Calculated properties

* tetragonal (P42/nmc) ZrO2 with Sn on 6.25% of the cation sites and uncompensated vacancies on 1.56% of the O sites, stress-free, one quasi-random Zr30Sn2O63 cell: DFT (PBEsol) (remark: not checked against measurements) minimum pseudocubic lattice parameter 5.074 Å, intermediate-length cell edge in the pseudocubic setting 5.075 Å, max(apc, bpc, cpc) 5.196 Å
* gaseous RhOCl(CO)2: PBE0-D3(BJ)//ωB97X-D3(BJ) (remark: the singlet is spin-contaminated, so the true gap may be twice this) singlet energy relative to the triplet 27.6 kJ mol⁻¹
* (0001) surface of wurtzite CoO bearing 5.7 bridging OH groups per square nanometre, representing cobalt native oxide, reaction C6H6N* + H2 → aniline + H* at a full inhibitor layer of aniline (bound by aniline + OH* → C6H6N* + H2O; 3.6 per nm²), cell footprint 1.40 nm², gas pressure set to 10 Pa: transition-state theory on HSE06-D3(BJ)//r2SCAN+rVV10 (remark: r2SCAN+rVV10 missed its lab check on layers' densities and losses; includes a rearrangement of the surface; the reference surface relaxed to a lower form; the surface rearranged as it relaxed) Arrhenius activation energy at 250 °C, relative to the adsorbed state 0.49 eV, log10 of the surface reaction rate constant relative to the adsorbed state, k in s⁻¹, T = 250 °C 6.4
* OH-terminated α-quartz SiO2(0001) (geminal silanols, 9.7 OH/nm²), etch step (*O)2Si(OH)2 + H3PO4(g) → (*O)Si(OH)2(OPO(OH)2) + *OH (H3PO4 breaking the Si-O back bond), lateral cell size: 1.44 nm²: transition-state theory on RPBE//r2SCAN+rVV10 (remark: r2SCAN+rVV10 missed its lab check on barriers) log10 of the reaction rate per free site in s⁻¹ from the gas phase at 1 Torr and 250 °C -20.8, log10 of the reaction rate per free site in s⁻¹ from the gas phase at 1 Torr and 600 °C -12.8, log10 of the rate constant in s⁻¹ for reaction from the adsorbed state at 25 °C -28.6, log10 of the rate constant in s⁻¹ for reaction from the adsorbed state at 250 °C -11.5, log10 of the rate constant in s⁻¹ for reaction from the adsorbed state at 600 °C -2.4
* gaseous As(SiMe3)Cl2, name: dichloro(trimethylsilyl)arsine: ωB97M-V//ωB97X-D3(BJ) energy change on structural relaxation of the cation after vertical ionization -0.53 eV
* clean (111)-oriented platinum surface, one impact of a neutral 6.8 eV Xe atom, projectile launched 45° from the normal, aimed to miss one top-layer platinum atom by 1.69 Å and another by 0.41 Å, 0 K substrate: r2SCAN molecular dynamics (remark: not checked against measurements; one trajectory, not a mean) kinetic energy Ek of Xe after scattering from the surface 4.62 eV, fraction of incident energy retained by the reflected Xe 68.0 %, final polar angle of the scattered Xe atom relative to the surface normal 61 deg, angle through which the reflected Xe projectile is deflected from its original direction 74 deg
* amorphous HfO2 film on amorphous Al2O3, Hf atom (bonded to 6 O at 1.99 to 2.25 Å; 5.1 Å into the amorphous HfO2 from the interface) in a stack: PBEsol ΔSCF on HSE06 geometries (remark: atoms' shifts narrowly missed their lab check; one small model of the interface; the frozen core made Hf's shifts 21% too large in test molecules) ΔBE(Hf 4f) vs. the amorphous HfO2 interior mean 0.19 eV, initial-state contribution to the Hf 4f core-level shift relative to the mean line inside the amorphous HfO2 0.20 eV, Hf 4f binding-energy shift due to final-state effects (reference: average line inside the amorphous HfO2 film) -0.01 eV
* gaseous SnH3(NCO), name: trihydrido(isocyanato)tin: PBE0-D3(BJ)//ωB97X-D3(BJ) (remark: not checked against measurements) first vertical ionization energy 10.37 eV, adiabatic ionization energy 10.04 eV, electron affinity E(optimized neutral) − E(optimized anion) 0.58 eV, vertical detachment energy of the anion 2.31 eV
* hydrogen-terminated germanium (111) with one Ge-H bond per top-layer atom, etch step (*Ge)3GeF + HCl(g) → (*Ge)2GeClF + *GeH (HCl breaking the Ge-Ge back bond), lateral cell size: 1.25 nm²: r2SCAN+rVV10 Ge-Cl distance at the transition state (a bond that the reaction forms) 2.54 Å, Ge-H distance at the transition state (a bond that the reaction forms) 1.81 Å, scissile Cl–H bond length in the transition structure 1.55 Å, scissile Ge–Ge bond length in the transition-state geometry 2.92 Å, lower bound for the imaginary wavenumber at the transition state 651 cm⁻¹
* monoclinic HfO2 with a fluorinated (001) face carrying bridging fluorine at an areal density of 7.6 nm⁻², surface O atom (bonded to 2 Hf, and to Hf of the adsorbate; 0.2 Å below the adsorbate-free surface's top heavy atom) beside intact adsorbed HfCl4, surface coverage 0.95 nm⁻²: PBEsol ΔSCF on r2SCAN+rVV10 geometries (remark: its lab check passed, but had no case like this; one of several forms of this termination; the surface is metastable, as it has a lower form) O 1s binding energy (referenced to the vacuum level of the adsorbate-free surface, calibrated to one measured line) 536.60 eV, O 1s chemical shift referenced to the substrate's own O 1s line 0.09 eV
* amorphous Si3N4, surface groups: 4.3 NH2/nm² + 4.3 NH/nm², reaction [CH3O3S]* + Ru(tmm)(CO)3 → [CH3O3S]Ru(tmm)(CO)2* + CO (Ru(tmm)(CO)3 = tricarbonyl(trimethylenemethane)ruthenium) at a full inhibitor layer of methanesulfonic acid (bound by MeSO3H + NH2* → CH3SO3* + NH3; 3.4 per nm²), cell footprint 1.16 nm², gas pressure set to 10 Pa: transition-state theory on rev-vdW-DF2//r2SCAN+rVV10 (remark: not checked against measurements; an unconfirmed saddle; its edge-sharing tetrahedra may be unusually reactive; one patch of a glass that a learned potential made; the slab has a lower form; with estimated vibrations) log10 of the net turnover frequency in s⁻¹ at 150 °C, neglecting competing reactions -17.1, log10 of the net turnover frequency in s⁻¹ at 250 °C, neglecting competing reactions -13.9, log10 of the net turnover frequency in s⁻¹ at 350 °C, neglecting competing reactions -11.6
* Ru (0001), bare, tetrakis(tert-butoxo)hafnium adsorbed on a full inhibitor layer of butanal (bound by butanal → C4H7O* + ½ H2; 3.8 per nm²), less one molecule per cell,, cell footprint 1.57 nm², gas pressure set to 10 Pa: transition-state theory on rev-vdW-DF2//r2SCAN+rVV10 (remark: not checked against measurements; the inhibitors move aside, over an unknown barrier; with estimated vibrations) base-10 logarithm of the equilibrium fractional coverage of the intact adsorbate at 250 °C, without reactions -8.3
* clean Si(001)-(2×1) surface, reaction SiH3Cl(g) → SiH2Cl* + H* (dissociative adsorption; SiH2Cl goes to the Ge atom and H to the Si atom) at neighbouring atoms of two dimers in one row (bare Si and bare Ge), 2.36 nm² simulation cell: transition-state theory on rev-vdW-DF2//r2SCAN+rVV10 (remark: r2SCAN+rVV10 missed its lab check on barriers; a state with two lone dangling bonds may have a lower, spin-polarized form) log10 of the reaction rate per free site in s⁻¹ from the gas at 1 Torr and 400 °C 1.0, log10 of the reaction rate per free site in s⁻¹ from the gas at 1 Torr and 600 °C 1.2, log10 of the reaction rate per free site in s⁻¹ from the gas at 1 Torr and 800 °C 1.4, log10 of the reaction rate per free site in s⁻¹ from the gas at 1 Torr and 1000 °C 1.5, log10 of the rate constant in s⁻¹ from the adsorbed state at 400 °C 8.2, log10 of the rate constant in s⁻¹ from the adsorbed state at 600 °C 9.0
* rutile TiO2/HfO2 (001) superlattice, 3 and 1 cation planes in turn, stress-free, space group Imma: r2SCAN+rVV10 (remark: not checked against measurements) calculated band-gap energy 2.48 eV
* reaction Mo((CH3)3CN)* → Mo* + (CH3)3CN* on Mo/Si-terminated tetragonal MoSi2(110): harmonic transition-state theory on RPBE//rev-vdW-DF2 (remark: the saddle is mainly another motion than the bond's breaking) log10 of the forward rate constant in s⁻¹ at 200 °C 5.6, log10 of the forward rate constant in s⁻¹ at 300 °C 6.7, log10 of the forward rate constant in s⁻¹ at 400 °C 7.4, log10 kb (s⁻¹ per site, unit coverages) at 300 °C 7.3
* gas-phase dissociative ionization e⁻ + Ru(C6H6)(cod) → Ru(cod)⁺ + C6H6 + 2 e⁻, cod: 1,5-cyclooctadiene: PBE0-D3(BJ)//ωB97X-D3(BJ) (remark: not checked against measurements) 0 K thermochemical limit for the reaction 8.44 eV
* a-In-Zn-O (cation ratio In:Zn = 1:2), Zn atom (neighbours O at 1.95, 2.00 and 2.06 Å; H at 1.60 Å; nearest metal Zn at 2.71 Å; 1.6 Å from the defect) at an O vacancy holding one H (charge -1; as H on metal; the missing O was bonded to 1 In and 3 Zn; nearest metals In at 1.9 Å, Zn at 1.9 Å, Zn at 2.3 Å, Zn at 2.4 Å and Zn at 3.6 Å): r2SCAN meta-GGA (remark: not checked against measurements; a learned potential made the glass; it may ionize in a larger cell; metals trap two of the electrons, and in HSE06 such forms are almost never as stable as charge +1; without the cell's charged background, about 0.2 eV higher per unit of positive charge; with the core hole its sign may differ) initial-state Zn 1s core-level binding energy shift relative to the Zn average in the defect-free film 0.59 eV, Zn 1s BE shift (initial state only, same atom, defective minus pristine) 0.47 eV
* amorphous In-Ga-Zn-O (In:Ga:Zn = 2:2:1), O atom (bonded to 3 Ga at 1.82 to 1.91 Å), pristine structure from quench run 2: LAK on r2SCAN geometries (remark: such values missed their lab check; a learned potential made the glass) electric quadrupole coupling constant C_Q of the O-17 nucleus 5.47 MHz
* gaseous RuMeCl2, name: dichloro(methyl)ruthenium: ωB97M-V//ωB97X-D3(BJ) Ru 4d character of the added electron's orbital in the geometry-optimised anion 78 %, Ru 5s character of the added electron's orbital in the geometry-optimised anion 10 %, Cl 3p character of the added electron's orbital in the geometry-optimised anion 9 %, root-mean-square orbital radius r_rms of the excess electron (relaxed anion) 1.4 Å
* reaction Mo(N(CH3)2)2N* → Mo(N(CH3)2)N* + N(CH3)2* on Mo/N-terminated β-Mo2N(001): harmonic transition-state theory on optB88-vdW//rev-vdW-DF2 (remark: the same calculation in rev-vdW-DF2 missed its lab check on barriers) log10 of the forward rate constant in s⁻¹ at 200 °C -2.1, log10 of the forward rate constant in s⁻¹ at 300 °C 0.7, log10 of the forward rate constant in s⁻¹ at 400 °C 2.6, log10 kb (s⁻¹ per site, unit coverages) at 300 °C 5.9
* gaseous CrF2, name: chromium difluoride: ωB97M-V without VV10//ωB97X-D3(BJ) (remark: not checked against measurements) average static electronic dipole polarizability 4.49 Å^3
* 4H-SiC(0001), with one H on each top Si atom, etch step (*C)3SiH + HF(g) + HF(g) → (*C)3SiF + HF(g) + H2(g) (HF replacing H, with a second HF as the proton's relay), 0.98 nm² cell: HSE06-D3(BJ)//r2SCAN+rVV10 (remark: not checked against measurements; on the hexagonally stacked one of this polytype's two terraces) pre-reaction coadsorption energy of the two molecules (negative values indicate binding) -0.46 eV, E(separated products) − E(separated reactants) -1.18 eV, ΔE (separated reactants → adsorbed products) -1.47 eV, energy cost of releasing both volatile products from the surface into the gas phase 0.30 eV
* F interstitial in 4:1:1 (In:Ga:Zn) amorphous In-Ga-Zn oxide, site of a threefold-coordinated fluoride anion at charge -1, F–In distances of 2.11, 2.15 and 2.64 Å, Fermi energy at the conduction band edge, with respect to ½F2: HISS (remark: a learned potential made the glass; not checked against measurements; one site in one model) defect formation energy E^f[X^q] for q = -1 -3.62 eV
* bare Si(100), with buckled dimers (p(2×2)), C atom (in C2H5; bonded to 2 H and C, and to Si of the surface) of reacted AlEt3 (split into C4H10Al (on Si) and C2H5 (on Si)), coverage 0.85 per nm²: r2SCAN+rVV10 (remark: other products may be lower) shortest C–H bond length 1.09 Å, C-H bond length (max) 1.10 Å, interatomic distance between bonded C atoms 1.53 Å, bond length between adsorbate C and surface Si 1.89 Å, z − z(top heavy atom of the adsorbate-free surface) 1.5 Å
* gaseous Hf(NMe2)4(py), py: pyridine: PBE0-D3(BJ) total dipole moment 5.09 D, ε_HOMO -5.09 eV, calculated H-L gap 3.57 eV, ZPE 1090.2 kJ mol⁻¹, S°_298 725 J/(mol K), harmonic frequency of the strongest IR band 2939 cm⁻¹
* isolated neutral Ag–W diatomic system, lowest electronic state found, relative to the separated-atom limit: scalar-relativistic PBE0 (remark: not checked against measurements) interaction energy at a separation of 0.4 Å 7796.2 eV, interaction energy at a separation of 0.45 Å 5382.9 eV, interaction energy at a separation of 0.5 Å 3805.4 eV, interaction energy at a separation of 0.6 Å 2053.7 eV, interaction energy at a separation of 0.7 Å 1174.6 eV, interaction energy at a separation of 0.8 Å 684.9 eV
* isolated neutral Cd–Ir diatomic system, lowest electronic state found, positive when Ir carries the partial positive charge: scalar-relativistic r2SCAN μ at 1.5 Å separation 0.54 D, μ at 1.6 Å separation 0.04 D, μ at 1.8 Å separation -1.05 D, μ at 2 Å separation -1.96 D, μ at 2.2 Å separation -0.34 D, μ at 2.4 Å separation -0.64 D
* C7H6NO4⁺ cation in water, singlet, protonated at carboxyl O ×2 and ring N; ligand, in any protonation state: dipicolinate: ωB97M-V/SMD//B3LYP-D4 with no outer waters ε_HOMO -11.040 eV, LUMO eigenvalue (state may have diffuse character) -1.176 eV, solvation free energy (continuum model) -268.0 kJ mol⁻¹, dipole moment μ about the centre of mass 4.01 D
* NHN adsorbed on N/Ti-terminated TiN(100): RPBE//rev-vdW-DF2 (remark: the same calculation in rev-vdW-DF2 missed its lab check) formation energy w.r.t. NH3(g) + H2(g) 2.50 eV
* atomic H on the stepped Ir(211) surface, least strongly bound atom of the H adlayer (9.6 nm⁻², 7 per cell), lowest-energy site, other adatoms remaining on the surface: rev-vdW-DF2 H vibrational frequency (lowest of three modes, frozen lattice) 577 cm⁻¹, middle of three vibrational eigenfrequencies with only the H atom free to move 925 cm⁻¹, H vibrational frequency (highest of three modes, frozen lattice) 1409 cm⁻¹
* a-In-Zn-O (cation ratio In:Zn = 1:1), O atom (bonded to 1 In and 3 Zn; 3.01 Å from the defect) at interstitial H (charge -1; as H on metal; nearest metals Zn at 1.7 Å, Zn at 1.8 Å, In at 2.2 Å, Zn at 3.3 Å and Zn at 3.3 Å): r2SCAN meta-GGA (remark: not checked against measurements; a learned potential made the glass; usually not the lowest form at this charge; includes a lasting rearrangement of the glass; without the cell's charged background, about 0.2 eV higher per unit of positive charge; with the core hole its sign may differ) initial-state O 1s core-level binding energy shift relative to the O average in the defect-free film -0.09 eV, O 1s BE shift (initial state only, same atom, defective minus pristine) -0.15 eV
* hydroxylated β-Ga2O3(010) with 5.8 terminal and 5.8 bridging OH/nm², reaction O-H* + InEt3 → O-InEt2* + C2H6 (first ligand exchange), 1.37 nm² simulation cell: r2SCAN+rVV10 d(H–C) at the TS (bond formed) 1.48 Å, d(In–O) at the TS (bond formed) 3.12 Å, TS bond length of the O–H bond that is cleaved 1.21 Å, TS bond length of the In–C bond that is cleaved 2.40 Å, lower bound on ν‡ (imaginary mode, absolute value) 1078 cm⁻¹